Ag3 Nb5 (Cmm2, no. 35) by r²SCAN+SOC => DOS within ~0.2 eV of E_F 0.797 states/eV per atom